DFT results

Calculations on the gas-phase reaction Al(CH3CH(CH3)O)(CH3)2 + Si(NH2)4 → Al(NHSi(NH2)3)(CH3CH(CH3)O)(CH3) + CH4 (second reactant: a molecular model of an amino group; surface modeled: silicon nitride) with transition-state theory with Eckart tunneling on ωB97M-V//ωB97X-D3(BJ) (remark: not checked against measurements) yield a log10 of the reaction probability per collision (100 °C, high-pressure limit) of -8.6, a log10 of the reaction probability per collision (200 °C, high-pressure limit) of -8.4, a log10 of the reaction probability per collision (300 °C, high-pressure limit) of -8.2 and a log10 of the reaction probability per collision (400 °C, high-pressure limit) of -8.1.

With transition-state theory with Eckart tunneling on ωB97M-V//ωB97X-D3(BJ), we obtain for the vapor-phase oxidative addition (OA) step CuI + HCl → CuHClI (remark: this method missed its lab check on rates; needs a change of spin, so may be far slower; may be far slower at low pressure; a path in another spin may be far faster) a log10 of the reaction probability per collision (100 °C, triplet path, high-pressure limit) of -37.3, a log10 of the reaction probability per collision (200 °C, triplet path, high-pressure limit) of -29.8, a log10 of the reaction probability per collision (300 °C, triplet path, high-pressure limit) of -24.9 and a log10 of the reaction probability per collision (400 °C, triplet path, high-pressure limit) of -21.5.

Calculations on the gas-phase reaction C6H5NH2 + cyclo[OSiH2OSiH2OSiH2OSiH2] → C6H5NHSiH2OSiH2OSiH2OSiH2OH (second reactant: a molecular model of a siloxane ring of four Si; surface modeled: silica) with transition-state theory with Eckart tunneling on ωB97M-V//ωB97X-D3(BJ) (remark: not checked against measurements) yield a log10 of the reaction probability per collision (100 °C, high-pressure limit) of -23.8, a log10 of the reaction probability per collision (200 °C, high-pressure limit) of -20.2, a log10 of the reaction probability per collision (300 °C, high-pressure limit) of -17.8 and a log10 of the reaction probability per collision (400 °C, high-pressure limit) of -16.1.

With transition-state theory with Eckart tunneling on ωB97M-V//ωB97X-D3(BJ), we obtain for the gas-phase ligand exchange SiHCl3 + BH3 → SiH2Cl2 + BH2Cl (remark: not checked against measurements) a log10 of the reaction probability per collision (100 °C, high-pressure limit) of -11.8, a log10 of the reaction probability per collision (200 °C, high-pressure limit) of -10.2, a log10 of the reaction probability per collision (300 °C, high-pressure limit) of -9.1 and a log10 of the reaction probability per collision (400 °C, high-pressure limit) of -8.4.

Calculations on the reaction Mo(CO)6 → Mo(CO)5* + CO* at a full inhibitor layer of 1-hexyne (bound by BuCCH → C6H9* + ½ H2; 5.4 per nm²), less one molecule per cell, on bare W(110) slab (A = 1.48 nm², P = 10 Pa) with transition-state theory on rev-vdW-DF2//r2SCAN+rVV10 (remark: not checked against measurements; a structure isn't fully relaxed; an upper limit; from a constrained structure, not a true saddle; other bonds change too; the top may be a constrained point on the way into the layer; the true top may be higher; with estimated vibrations) yield a log10 of the reaction probability per collision (250 °C) of -23.4.

Calculations on the gas-phase ligand exchange MoCp(CO)2(NO) + AlH3 → MoH(CO)2(NO) + AlH2Cp with transition-state theory with Eckart tunneling on ωB97M-V//ωB97X-D3(BJ) (remark: not checked against measurements; in ωB97M-V at 300 °C it's limited by the products' separation, so only an upper bound; one step's saddle wasn't found in DFT) yield a log10 of the reaction probability per collision (100 °C, high-pressure limit) of -29.2, a log10 of the reaction probability per collision (200 °C, high-pressure limit) of -22.4, a log10 of the reaction probability per collision (300 °C, high-pressure limit) of -18.0 and a log10 of the reaction probability per collision (400 °C, high-pressure limit) of -14.9.

Calculations on the gas-phase reaction MoH2Cp2 + cyclo[OSiH2OSiH2] → MoH(OSiH2OSiH3)Cp2 (second reactant: a molecular model of a siloxane ring of two Si; surface modeled: silica) with transition-state theory with Eckart tunneling on ωB97M-V//ωB97X-D3(BJ) (remark: not checked against measurements) yield a log10 of the reaction probability per collision (100 °C, high-pressure limit) of -25.8, a log10 of the reaction probability per collision (200 °C, high-pressure limit) of -21.3, a log10 of the reaction probability per collision (300 °C, high-pressure limit) of -18.4 and a log10 of the reaction probability per collision (400 °C, high-pressure limit) of -16.4.

With transition-state theory on rev-vdW-DF2//r2SCAN+rVV10, we obtain for the reaction [C4H9S]* + WCl5 → Cl* + [C4H9S]WCl4 at a full inhibitor layer of butanethiol (bound by BuSH → C4H9S* + ½ H2; 5.6 per nm²), less one molecule per cell, on bare TiN(100) (1.78 nm² cell, gas at 10 Pa) (remark: not checked against measurements; from a constrained structure, not a true saddle; the reference layer relaxed to a lower form; the top may be a constrained point on the way into the layer; with estimated vibrations) a log10 of the reaction probability per collision (400 °C) of -9.4.

Calculations on the reaction MoO2Cl2 → MoO2Cl* + Cl* at a full inhibitor layer of trimethoxy(propyl)silane (bound by Si(nPr)(OMe)3 → SiC6H15O3* + ½ H2; 1.9 per nm²), less one molecule per cell, on bare Ru(0001) (1.57 nm² cell, gas at 10 Pa) with transition-state theory on r2SCAN+rVV10 (remark: not checked against measurements; an upper limit; with estimated vibrations) yield a log10 of the reaction probability per collision (400 °C) of 0.0.

With transition-state theory with Eckart tunneling on ωB97M-V//ωB97X-D3(BJ) (ωB97X-V for some structures), we obtain for the gas-phase reaction MoOCl4 + HOSiH2OSiH2OH → Mo(OSiH2OSiH2OH)(OH)Cl4 (second reactant: a molecular model of a pair of neighbouring silanols; surface modeled: silica) (remark: not checked against measurements; a proton relay through the neighboring OH wasn't searched, and can be far lower) a log10 of the reaction probability per collision (100 °C, high-pressure limit) of -20.0, a log10 of the reaction probability per collision (200 °C, high-pressure limit) of -17.2, a log10 of the reaction probability per collision (300 °C, high-pressure limit) of -15.4 and a log10 of the reaction probability per collision (400 °C, high-pressure limit) of -14.1.

Calculations on the gas-phase ligand-exchange reaction CrO2Cl2 + Al(CH3)3 → CrO2(CH3)Cl + Al(CH3)2Cl with transition-state theory with Eckart tunneling on ωB97M-V//ωB97X-D3(BJ) (remark: not checked against measurements) yield a log10 of the reaction probability per collision (100 °C, high-pressure limit) of -7.9, a log10 of the reaction probability per collision (200 °C, high-pressure limit) of -7.5, a log10 of the reaction probability per collision (300 °C, high-pressure limit) of -7.3 and a log10 of the reaction probability per collision (400 °C, high-pressure limit) of -7.1.

Calculations on the CoH(tmeda)Cl + SiH3SiH2Cl product channel of the gas-phase Co(tmeda)Cl2 + Si2H6 reaction (tmeda: tetramethylethylenediamine) with transition-state theory with Eckart tunneling on ωB97M-V//ωB97X-D3(BJ) (remark: not checked against measurements) yield a log10 of the reaction probability per collision (100 °C, high-pressure limit) of -19.5, a log10 of the reaction probability per collision (200 °C, high-pressure limit) of -16.6, a log10 of the reaction probability per collision (300 °C, high-pressure limit) of -14.7 and a log10 of the reaction probability per collision (400 °C, high-pressure limit) of -13.4.

With transition-state theory with Eckart tunneling on ωB97M-V//ωB97X-D3(BJ), we obtain for the formation of IrI(CO)2 and SiH2IOC(CH3)(CHC(CH3)(O)) from Ir(acac)(CO)2 and SiH2I2 via gas-phase ligand exchange (acac: acetylacetonate) (remark: not checked against measurements) a log10 of the reaction probability per collision (100 °C, high-pressure limit) of -15.5, a log10 of the reaction probability per collision (200 °C, high-pressure limit) of -13.5, a log10 of the reaction probability per collision (300 °C, high-pressure limit) of -12.3 and a log10 of the reaction probability per collision (400 °C, high-pressure limit) of -11.4.

Calculations on the gas-phase oxygen transfer RhCp + N2O → RhOCp + N2 with transition-state theory with Eckart tunneling on ωB97M-V//ωB97X-D3(BJ) (remark: this method missed its lab check on rates; needs a change of spin, so may be far slower; overstated, as the saddle lies below the reactants) yield a log10 of the reaction probability per collision (100 °C, triplet path, high-pressure limit) of -0.3, a log10 of the reaction probability per collision (200 °C, triplet path, high-pressure limit) of -0.8, a log10 of the reaction probability per collision (300 °C, triplet path, high-pressure limit) of -1.2 and a log10 of the reaction probability per collision (400 °C, triplet path, high-pressure limit) of -1.5.

With transition-state theory with Eckart tunneling on ωB97M-V//ωB97X-D3(BJ), we obtain for the gas-phase ligand-exchange reaction WCl6 + AlH(CH3)2 → WHCl5 + Al(CH3)2Cl (remark: not checked against measurements) a log10 of the reaction probability per collision (100 °C, high-pressure limit) of -6.6, a log10 of the reaction probability per collision (200 °C, high-pressure limit) of -6.1, a log10 of the reaction probability per collision (300 °C, high-pressure limit) of -5.8 and a log10 of the reaction probability per collision (400 °C, high-pressure limit) of -5.6.

With transition-state theory with Eckart tunneling on ωB97M-V//ωB97X-D3(BJ), we obtain for the gas-phase abstraction Ru(cymene)(tmm) + H → Ru(cyclo[C(C(CH3)2)CHCHC(CH3)CHCH])(tmm) + H2 (cymene: p-cymene, tmm: trimethylenemethane) (remark: not checked against measurements) a log10 of the reaction probability per collision (100 °C, high-pressure limit) of -4.5, a log10 of the reaction probability per collision (200 °C, high-pressure limit) of -4.1, a log10 of the reaction probability per collision (300 °C, high-pressure limit) of -3.7 and a log10 of the reaction probability per collision (400 °C, high-pressure limit) of -3.5.

With transition-state theory on optB88-vdW//r2SCAN+rVV10, we obtain for the reaction [C4H9O3P]H* + MoCl5 → [C4H9O3P]MoCl4* + HCl at a full inhibitor layer of butylphosphonic acid (bound by BuPO3H2 + OH* → PC4H10O3* + H2O; 1.4 per nm²) on amorphous WO3 with 4.1 OH/nm² (model of the native oxide on W) (A = 1.46 nm², P = 10 Pa) (remark: not checked against measurements; no saddle was found; one patch of a glass that a learned potential made; the products lie above the transition state; with estimated vibrations) a log10 of the reaction probability per collision (400 °C) of -3.7.

Calculations on the formation of SiCl3 and CH3Cl from SiCl4 and CH3 via gas-phase abstraction with transition-state theory with Eckart tunneling on ωB97M-V//ωB97X-D3(BJ) yield a log10 of the reaction probability per collision (100 °C, high-pressure limit) of -21.5, a log10 of the reaction probability per collision (200 °C, high-pressure limit) of -17.6, a log10 of the reaction probability per collision (300 °C, high-pressure limit) of -15.0 and a log10 of the reaction probability per collision (400 °C, high-pressure limit) of -13.3.

With transition-state theory on rev-vdW-DF2//r2SCAN+rVV10, we obtain for the reaction AcOH → C2H3O* + O* + H* (in which further bonds part too; AcOH = acetic acid) on bare Mo(110) slab (A = 1.12 nm², P = 10 Pa) (remark: this method missed its lab check on sticking probabilities) a log10 of the reaction probability per collision (250 °C) of 0.0.

Calculations on the reaction O-H* + Ru(EtCp)2 → O-Ru(EtCp)* + EtCpH (Ru(EtCp)2 = bis(ethylcyclopentadienyl)ruthenium) at a full inhibitor layer of ethanol (bound by EtOH + OH* → C2H5O* + H2O; 5.4 per nm²), less one molecule per cell, on amorphous Al2O3 surface with an OH density of 7.2 nm⁻² (A = 1.11 nm², P = 10 Pa) with transition-state theory on r2SCAN+rVV10 (remark: not checked against measurements; no saddle was found; one patch of a glass that a learned potential made; the products lie above the transition state; the slab has a lower form; with estimated vibrations) yield a log10 of the reaction probability per collision (250 °C) of -22.4.

Calculations on the reaction OH* + nPrCOOH → C4H7O2* + H2O (nPrCOOH = butanoic acid) on amorphous HfO2 with 6.7 OH per nm² (1.19 nm² cell, gas at 10 Pa) with transition-state theory on rev-vdW-DF2//r2SCAN+rVV10 (remark: this method missed its lab check on sticking probabilities; an upper limit; no saddle was found; one patch of a glass that a learned potential made; with estimated vibrations) yield a log10 of the reaction probability per collision (250 °C) of 0.0.

With transition-state theory with Eckart tunneling on ωB97M-V//ωB97X-D3(BJ), we obtain for the gas-phase silylation reaction SiH2Cl2 + Si2H6 → SiH3SiH2Cl + SiH3Cl (remark: not checked against measurements) a log10 of the reaction probability per collision (100 °C, high-pressure limit) of -37.4, a log10 of the reaction probability per collision (200 °C, high-pressure limit) of -30.6, a log10 of the reaction probability per collision (300 °C, high-pressure limit) of -26.1 and a log10 of the reaction probability per collision (400 °C, high-pressure limit) of -22.9.

Calculations on the gas-phase ligand-exchange reaction SiF4 + AlH(CH3)2 → SiHF3 + Al(CH3)2F with transition-state theory with Eckart tunneling on ωB97M-V//ωB97X-D3(BJ) (remark: not checked against measurements; overstated, as the saddle lies below the reactants) yield a log10 of the reaction probability per collision (100 °C, high-pressure limit) of -2.9, a log10 of the reaction probability per collision (200 °C, high-pressure limit) of -3.4, a log10 of the reaction probability per collision (300 °C, high-pressure limit) of -3.7 and a log10 of the reaction probability per collision (400 °C, high-pressure limit) of -3.9.

Calculations on the protonolysis reaction SiH2I2(g) + HI(g) → SiHI3(g) + H2(g) with transition-state theory with Eckart tunneling on ωB97M-V//ωB97X-D3(BJ) (remark: this method missed its lab check on rates) yield a log10 of the reaction probability per collision (100 °C, high-pressure limit) of -26.5, a log10 of the reaction probability per collision (200 °C, high-pressure limit) of -21.6, a log10 of the reaction probability per collision (300 °C, high-pressure limit) of -18.4 and a log10 of the reaction probability per collision (400 °C, high-pressure limit) of -16.2.

With transition-state theory with Eckart tunneling on ωB97M-V//ωB97X-D3(BJ), we obtain for the gas-phase ligand-exchange reaction Ir(CH2CHCH2)(CO)3 + AlH3 → IrH(CO)3 + AlH2(CH2CHCH2) (remark: not checked against measurements) a log10 of the reaction probability per collision (100 °C, high-pressure limit) of -5.3, a log10 of the reaction probability per collision (200 °C, high-pressure limit) of -5.0, a log10 of the reaction probability per collision (300 °C, high-pressure limit) of -4.8 and a log10 of the reaction probability per collision (400 °C, high-pressure limit) of -4.6.

Calculations on the vapor-phase oxidative addition (OA) step Rh(CH2CHCH2)(CO)2 + SiH2Cl2 → Rh(CH2CHCH2)(SiH2Cl)Cl(CO)2 with transition-state theory with Eckart tunneling on ωB97M-V//ωB97X-D3(BJ) (remark: this method missed its lab check on rates; may be far slower at low pressure) yield a log10 of the reaction probability per collision (100 °C, high-pressure limit) of -16.0, a log10 of the reaction probability per collision (200 °C, high-pressure limit) of -13.9, a log10 of the reaction probability per collision (300 °C, high-pressure limit) of -12.5 and a log10 of the reaction probability per collision (400 °C, high-pressure limit) of -11.5.

With transition-state theory on r2SCAN+rVV10, we obtain for the reaction Mo(cht)(CO)3 → Mo(cht)(CO)2* + CO (Mo(cht)(CO)3 = tricarbonyl(cycloheptatriene)molybdenum) on amorphous MoO3 with 4.1 × 10¹⁴ OH/cm² (model of Mo native oxide) (A = 1.46 nm², P = 10 Pa) (remark: this method missed its lab check on sticking probabilities; an upper limit; from a constrained structure, not a true saddle; one patch of a glass that a learned potential made; with estimated vibrations) a log10 of the reaction probability per collision (250 °C) of -1.4.

Calculations on the vapor-phase oxidative addition (OA) step RhH(CO)3 + HCl → RhH2Cl(CO)3 with transition-state theory with Eckart tunneling on ωB97M-V//ωB97X-D3(BJ) (remark: this method missed its lab check on rates; may be far slower at low pressure) yield a log10 of the reaction probability per collision (100 °C, high-pressure limit) of -10.5, a log10 of the reaction probability per collision (200 °C, high-pressure limit) of -9.1, a log10 of the reaction probability per collision (300 °C, high-pressure limit) of -8.2 and a log10 of the reaction probability per collision (400 °C, high-pressure limit) of -7.5.

With transition-state theory on rev-vdW-DF2//r2SCAN+rVV10, we obtain for the reaction Mo(C6H6)2 → Mo(C6H6)* + C6H6 on AlN(0001) with a mixed 3:1 NH2:NH3 termination, one group on every top Al atom (A = 1.00 nm², P = 10 Pa) (remark: this method missed its lab check on sticking probabilities; a lower path may exist; a structure isn't fully relaxed; an upper limit; from a constrained structure, not a true saddle; the polar slab has an unscreened field; with estimated vibrations) a log10 of the reaction probability per collision (250 °C) of -20.0.

Calculations on the reaction N-H* + Ru(EtCp)(dmpd) → N-Ru(EtCp)* + Hdmpd (Ru(EtCp)(dmpd) = (2,4-dimethylpentadienyl)(ethylcyclopentadienyl)ruthenium) at a full inhibitor layer of acetylacetone (enol) (bound by Hacac + NH2* → C5H7O2* + NH3; 3.4 per nm²), less one molecule per cell, on amorphous Si3N4 with 4.3×10¹⁴ cm⁻² NH2 and 4.3×10¹⁴ cm⁻² NH (A = 1.16 nm², P = 10 Pa) with transition-state theory on optB88-vdW//r2SCAN+rVV10 (remark: not checked against measurements; a higher saddle may lie on the way; from a constrained structure, not a true saddle; its edge-sharing tetrahedra may be unusually reactive; one patch of a glass that a learned potential made; the constraint may raise the top; the slab has a lower form; with estimated vibrations) yield a log10 of the reaction probability per collision (250 °C) of -21.9.

With transition-state theory with Eckart tunneling on ωB97M-V//ωB97X-D3(BJ), we obtain for the addition reaction WOF4 + SiH4 → W(SiH3)(OH)F4 in the gas phase (remark: not checked against measurements; may be far slower at low pressure) a log10 of the reaction probability per collision (100 °C, high-pressure limit) of -32.8, a log10 of the reaction probability per collision (200 °C, high-pressure limit) of -26.7, a log10 of the reaction probability per collision (300 °C, high-pressure limit) of -22.7 and a log10 of the reaction probability per collision (400 °C, high-pressure limit) of -19.8.

Calculations on the gas-phase reaction Mo(cyclo[CH2CHCHCHCHCHCH])(CO)2 + B(OH)(OSiH3)2 → MoH(cyclo[CH2CHCHCHCHCHCH])(OB(OSiH3)2)(CO)2 (second reactant: a molecular model of boron's hydroxyl; surface modeled: silica) with transition-state theory with Eckart tunneling on ωB97M-V//ωB97X-D3(BJ) (remark: not checked against measurements) yield a log10 of the reaction probability per collision (100 °C, high-pressure limit) of -7.4, a log10 of the reaction probability per collision (200 °C, high-pressure limit) of -7.3, a log10 of the reaction probability per collision (300 °C, high-pressure limit) of -7.3 and a log10 of the reaction probability per collision (400 °C, high-pressure limit) of -7.2.